DFT results

1. LiAg₂TaSe₄ (space group P4̄2m): PET-OMat-S (machine-learned potential) C44 11.29 GPa, isotropic Poisson ratio (VRH) 0.168
2. La₂Y₂In₂O (space group I4/mmm): SevenNet-l3i5 (machine-learned potential) C44 10.15 GPa, isotropic Poisson ratio (VRH) 0.374, aggregate compressional wave velocity VP 3.789 km s⁻¹, speed of sound (shear waves, polycrystal) 1.701 km s⁻¹, Debye temperature from elastic constants 189.4 K
3. TaHfW₂ (space group Fm3̄m), at the lattice parameters of TaNbW₂: r2SCAN C44 83.04 GPa, isotropic Poisson ratio (VRH) 0.357, aggregate compressional wave velocity VP 4.488 km s⁻¹, speed of sound (shear waves, polycrystal) 2.116 km s⁻¹, Debye temperature from elastic constants 276.6 K
4. MnFePtNi₉ (space group P4mm): SevenNet-l3i5 (machine-learned potential) C44 106.7 GPa, isotropic Poisson ratio (VRH) 0.328, aggregate compressional wave velocity VP 5.460 km s⁻¹, speed of sound (shear waves, polycrystal) 2.764 km s⁻¹, Debye temperature from elastic constants 410.4 K
5. Pb₂HfTiO₆ (space group Fm3̄m): PBEsol C44 58.92 GPa, isotropic Poisson ratio (VRH) 0.320, aggregate compressional wave velocity VP 5.503 km s⁻¹, speed of sound (shear waves, polycrystal) 2.832 km s⁻¹, Debye temperature from elastic constants 402.5 K
6. Sc₄ZrNi₅ (space group P4/mmm): MACE-MPA-0 (machine-learned potential) C44 38.92 GPa, isotropic Poisson ratio (VRH) 0.326, aggregate compressional wave velocity VP 5.342 km s⁻¹, speed of sound (shear waves, polycrystal) 2.715 km s⁻¹, Debye temperature from elastic constants 357.9 K
7. SrVAsO₆ (space group P312): PET-MAD-S 1.6 (machine-learned potential) C44 43.15 GPa, isotropic Poisson ratio (VRH) 0.315, aggregate compressional wave velocity VP 6.380 km s⁻¹, speed of sound (shear waves, polycrystal) 3.315 km s⁻¹, Debye temperature from elastic constants 474.3 K
8. CdAlSbTe (space group R3m): SevenNet-l3i5 (machine-learned potential) C44 10.88 GPa, isotropic Poisson ratio (VRH) 0.338, aggregate compressional wave velocity VP 3.340 km s⁻¹, speed of sound (shear waves, polycrystal) 1.654 km s⁻¹, Debye temperature from elastic constants 172.4 K
9. In₂Al₅P₅Sb₂ (space group R3m): MACE-MPA-0 (machine-learned potential) C44 27.89 GPa, isotropic Poisson ratio (VRH) 0.315, Vickers hardness HV from an empirical formula 4.672 GPa, aggregate compressional wave velocity VP 5.587 km s⁻¹, speed of sound (shear waves, polycrystal) 2.906 km s⁻¹, Debye temperature from elastic constants 332.5 K
10. La₂PdNiSn₂ (space group P6̄m2): PET-OMat-S (machine-learned potential) (remark: doubtful: it relaxed to a cell whose proportions differ from the given one's by over 8%) C44 25.22 GPa, isotropic Poisson ratio (VRH) 0.395, aggregate compressional wave velocity VP 3.268 km s⁻¹, speed of sound (shear waves, polycrystal) 1.361 km s⁻¹, Debye temperature from elastic constants 156.8 K
11. V₂GaSi (space group P6₃/mmc): PET-OMAD-S (machine-learned potential) C44 144.8 GPa, isotropic Poisson ratio (VRH) 0.267, aggregate compressional wave velocity VP 6.290 km s⁻¹, speed of sound (shear waves, polycrystal) 3.547 km s⁻¹, Debye temperature from elastic constants 480.0 K
12. Zr₂PbB (space group R3̄m): MACE-MPA-0 (machine-learned potential) C44 16.77 GPa, isotropic Poisson ratio (VRH) 0.339, aggregate compressional wave velocity VP 3.839 km s⁻¹, speed of sound (shear waves, polycrystal) 1.897 km s⁻¹, Debye temperature from elastic constants 233.2 K
13. In3Al4AsSb6 (space group R3m): PET-OMAD-S (machine-learned potential) C44 22.01 GPa, isotropic Poisson ratio (VRH) 0.278, Vickers hardness HV from an empirical formula 3.818 GPa, aggregate compressional wave velocity VP 4.101 km s⁻¹, speed of sound (shear waves, polycrystal) 2.273 km s⁻¹, Debye temperature from elastic constants 241.3 K
14. RuNiAl (space group P3m1): PET-OMat-S (machine-learned potential) C44 75.54 GPa, isotropic Poisson ratio (VRH) 0.304, aggregate compressional wave velocity VP 5.970 km s⁻¹, speed of sound (shear waves, polycrystal) 3.166 km s⁻¹, Debye temperature from elastic constants 444.8 K
15. Cr₂TiW₂N₅ (space group P3m1), P3m1-ordered, unlike-pair fraction 5%: PET-OMat-S (machine-learned potential) C44 47.07 GPa, highest Γ-point phonon frequency of the simulation cell 640.5 cm^-1, energy per atom referenced to the P3m1-ordered phase with 10% unlike pairs -14.93 meV per atom, isotropic Poisson ratio (VRH) 0.288, aggregate compressional wave velocity VP 6.081 km s⁻¹, speed of sound (shear waves, polycrystal) 3.317 km s⁻¹
16. VPdGa (space group P6₃/mmc): PET-OMat-S (machine-learned potential) (remark: not the ground state) C44 36.35 GPa, isotropic Poisson ratio (VRH) 0.330, aggregate compressional wave velocity VP 4.924 km s⁻¹, speed of sound (shear waves, polycrystal) 2.483 km s⁻¹, Debye temperature from elastic constants 338.5 K
17. copper: BEEF-vdW C44 72.64 GPa, isotropic Poisson ratio (VRH) 0.331, aggregate compressional wave velocity VP 4.628 km s⁻¹, speed of sound (shear waves, polycrystal) 2.327 km s⁻¹, Debye temperature from elastic constants 336.8 K; vs lab value: C44 75.4 GPa (single crystal, 298 K, adiabatic), Poisson's ratio 0.343 (rolled), longitudinal speed of sound 5010 m/s (298 K, rolled), transverse speed of sound 2.25 km/s (torsion wave in bar), Debye temperature 343 K (fcc)
18. Nb₄B₂GeSe (space group P6̄m2): MACE-MPA-0 (machine-learned potential) C44 91.11 GPa, isotropic Poisson ratio (VRH) 0.276, aggregate compressional wave velocity VP 5.759 km s⁻¹, speed of sound (shear waves, polycrystal) 3.204 km s⁻¹, Debye temperature from elastic constants 431.9 K
19. CoAgAl (space group P3m1): PET-OMat-S (machine-learned potential) C44 37.76 GPa, isotropic Poisson ratio (VRH) 0.338, aggregate compressional wave velocity VP 4.775 km s⁻¹, speed of sound (shear waves, polycrystal) 2.361 km s⁻¹, Debye temperature from elastic constants 321.3 K
20. FeCo₂Zn (space group Fm3̄m): HSE06 C44 97.00 GPa, largest local spin magnetic moment μ_spin 3.303 μ_B, isotropic Poisson ratio (VRH) 0.259
21. MgHg₃Se₄ (space group R3m): PET-OMAD-S (machine-learned potential) C44 11.30 GPa, isotropic Poisson ratio (VRH) 0.377, aggregate compressional wave velocity VP 3.076 km s⁻¹, speed of sound (shear waves, polycrystal) 1.369 km s⁻¹, Debye temperature from elastic constants 151.2 K
22. Ag₂CuSiTe₄ (space group I4̄2m): MACE-MPA-0 (machine-learned potential) C44 16.47 GPa, isotropic Poisson ratio (VRH) 0.363, aggregate compressional wave velocity VP 3.150 km s⁻¹, speed of sound (shear waves, polycrystal) 1.458 km s⁻¹, Debye temperature from elastic constants 157.7 K
23. TaMnNi₆ (space group P4/mmm): PBEsol C44 143.8 GPa, isotropic Poisson ratio (VRH) 0.292, aggregate compressional wave velocity VP 5.869 km s⁻¹, speed of sound (shear waves, polycrystal) 3.181 km s⁻¹, Debye temperature from elastic constants 469.7 K
24. Sb4Te2S (space group R-3m): LDA C44 43.62 GPa, isotropic Poisson ratio (VRH) 0.257